Computed values

crystal & space group & system & method & E$_{surf}$ [J/m²] \\
\hline
As1 Ga5 P4 & Cm & (010) facet, d$_{slab}$ = 7.9 Å & DFT (PBE) & 0.69 \\